{"formula": "SrAu₂Zn₉", "sg": "I4₁/amd, #141", "case": "(1 1 0)-oriented surface", "xc": "the study of adsorption in HSE06+D4 (starting from r2SCAN's structures)", "ΔE_ads(OH) at the HSE06-D4 level [eV]": -1.12, "Cl adsorption energy (HSE06+D4) [eV]": -1.96, "HSE06+D4 adsorption energy difference ΔE_Cl* − ΔE_OH* [eV]": -0.84}
{"formula": "skutterudite-type NiSb₃", "case": "(1 0 0)-oriented surface", "xc": "the study of adsorption in HSE06+D4 (starting from r2SCAN's structures)", "ΔE_ads(OH) at the HSE06-D4 level [eV]": 0.07, "Cl adsorption energy (HSE06+D4) [eV]": -0.72, "HSE06+D4 adsorption energy difference ΔE_Cl* − ΔE_OH* [eV]": -0.79}
{"formula": "Hf₂BeAl₃", "sg": "R3̄m, #166", "case": "(101̄1)-oriented surface", "xc": "the study of adsorption in HSE06+D4 (starting from r2SCAN's structures)", "ΔE_ads(OH) at the HSE06-D4 level [eV]": -1.60, "Cl adsorption energy (HSE06+D4) [eV]": -2.07, "HSE06+D4 adsorption energy difference ΔE_Cl* − ΔE_OH* [eV]": -0.47}
{"formula": "BaAl2O(BO3)2", "sg": "R32", "case": "(0001) surface", "xc": "the study of adsorption in HSE06+D4 (starting from r2SCAN's structures)", "remark": "at this coverage", "ΔE_ads(OH) at the HSE06-D4 level [eV]": 2.41}
{"formula": "Ruddlesden–Popper NaLaTiO₄", "case": "(0 0 1)-oriented surface", "xc": "the study of adsorption in HSE06+D4 (starting from r2SCAN's structures)", "ΔE_ads(OH) at the HSE06-D4 level [eV]": 2.327}
{"formula": "LaPd₂Au₄", "sg": "I4/mmm, #139", "case": "(1 1 0)-oriented surface", "xc": "the study of adsorption in HSE06+D4 (starting from r2SCAN's structures)", "ΔE_ads(OH) at the HSE06-D4 level [eV]": -0.68, "O adsorption energy (HSE06+D4) [eV]": 0.67, "HSE06+D4 adsorption energy difference ΔE_O* − ΔE_OH* [eV]": 1.35}
{"formula": "LiTi₂S₄", "sg": "C2/m, #12", "case": "(1 0 0)-oriented surface", "xc": "the study of adsorption in HSE06+D4 (starting from r2SCAN's structures)", "ΔE_ads(OH) at the HSE06-D4 level [eV]": 1.13, "Cl adsorption energy (HSE06+D4) [eV]": -0.11, "HSE06+D4 adsorption energy difference ΔE_Cl* − ΔE_OH* [eV]": -1.23}
{"formula": "Ba₃Mn₂RuO₉", "sg": "R3m, #160", "case": "(112̄0)-oriented surface", "xc": "the study of adsorption in HSE06+D4 (starting from r2SCAN's structures)", "ΔE_ads(OH) at the HSE06-D4 level [eV]": -0.776}
{"formula": "La₂FeGaO₆", "sg": "P2₁/c, #14", "case": "(1 1 1)-oriented surface", "xc": "the study of adsorption in HSE06+D4 (starting from r2SCAN's structures)", "ΔE_ads(OH) at the HSE06-D4 level [eV]": 0.257}
{"formula": "CaPd₂Au₄", "sg": "I4/mmm, #139", "case": "(1 1 0)-oriented surface", "xc": "the study of adsorption in HSE06+D4 (starting from r2SCAN's structures)", "ΔE_ads(OH) at the HSE06-D4 level [eV]": 0.04, "O adsorption energy (HSE06+D4) [eV]": 1.60, "HSE06+D4 adsorption energy difference ΔE_O* − ΔE_OH* [eV]": 1.56}
{"formula": "Hf2MoAl3", "sg": "R-3m", "case": "(02-21) surface", "xc": "the study of adsorption in HSE06+D4 (starting from r2SCAN's structures)", "ΔE_ads(OH) at the HSE06-D4 level [eV]": -2.02, "Cl adsorption energy (HSE06+D4) [eV]": -2.64, "HSE06+D4 adsorption energy difference ΔE_Cl* − ΔE_OH* [eV]": -0.62}
{"formula": "Cu₆MoO₈", "sg": "Pm3̄, #200", "case": "(1 1 1)-oriented surface", "xc": "the study of adsorption in HSE06+D4 (starting from r2SCAN's structures)", "ΔE_ads(OH) at the HSE06-D4 level [eV]": 0.20}
{"formula": "Ti₃TcZn₂", "sg": "P4/mmm, #123", "case": "(0 0 1)-oriented surface", "xc": "the study of adsorption in HSE06+D4 (starting from r2SCAN's structures)", "ΔE_ads(OH) at the HSE06-D4 level [eV]": -1.80, "Cl adsorption energy (HSE06+D4) [eV]": -2.39, "HSE06+D4 adsorption energy difference ΔE_Cl* − ΔE_OH* [eV]": -0.59}
{"formula": "LaFe3(BO3)4", "sg": "R32", "case": "(01-12) surface", "xc": "the study of adsorption in HSE06+D4 (starting from r2SCAN's structures)", "ΔE_ads(OH) at the HSE06-D4 level [eV]": 1.41}
{"formula": "InNbO3", "sg": "R-3", "case": "(0001) surface", "xc": "the study of adsorption in HSE06+D4 (starting from r2SCAN's structures)", "ΔE_ads(OH) at the HSE06-D4 level [eV]": 1.293}
{"formula": "LuYO₂(O₂)", "sg": "Cm, #8", "case": "(0 1 0)-oriented surface", "xc": "the study of adsorption in HSE06+D4 (starting from r2SCAN's structures)", "ΔE_ads(OH) at the HSE06-D4 level [eV]": 0.35}
{"formula": "orthorhombic ZnSiO₃ pyroxene", "case": "(0 0 1)-oriented surface", "xc": "the study of adsorption in HSE06+D4 (starting from r2SCAN's structures)", "ΔE_ads(OH) at the HSE06-D4 level [eV]": 2.24}
{"formula": "InNb₃O₉", "sg": "C2/c, #15", "case": "(1 0 0)-oriented surface", "xc": "the study of adsorption in HSE06+D4 (starting from r2SCAN's structures)", "ΔE_ads(OH) at the HSE06-D4 level [eV]": 0.99}
{"formula": "CaTi(BO₃)₂", "sg": "R3̄, #148", "case": "(011̄2)-oriented surface", "xc": "the study of adsorption in HSE06+D4 (starting from r2SCAN's structures)", "ΔE_ads(OH) at the HSE06-D4 level [eV]": 2.28}
{"formula": "tetragonal BiFeO₃", "case": "(1 0 0)-oriented surface", "xc": "the study of adsorption in HSE06+D4 (starting from r2SCAN's structures)", "ΔE_ads(OH) at the HSE06-D4 level [eV]": 0.76}
{"formula": "NiO", "sg": "Fm3̄m, #225", "case": "(3 1 1)-oriented surface, slab: large", "xc": "the study of adsorption in HSE06+D4 (starting from r2SCAN's structures)", "ΔE_ads(OH) at the HSE06-D4 level [eV]": -0.309}
{"formula": "LiGeBO₄", "sg": "I4̄, #82", "case": "(1 0 0)-oriented surface", "xc": "the study of adsorption in HSE06+D4 (starting from r2SCAN's structures)", "ΔE_ads(OH) at the HSE06-D4 level [eV]": 1.077}
{"formula": "Ba₃Ga₄O₉", "sg": "P1̄, #2", "case": "(1 0 0)-oriented surface", "xc": "the study of adsorption in HSE06+D4 (starting from r2SCAN's structures)", "ΔE_ads(OH) at the HSE06-D4 level [eV]": 1.16}
{"formula": "ilmenite CdTiO₃", "case": "(0001)-oriented surface", "xc": "the study of adsorption in HSE06+D4 (starting from r2SCAN's structures)", "ΔE_ads(OH) at the HSE06-D4 level [eV]": 2.16}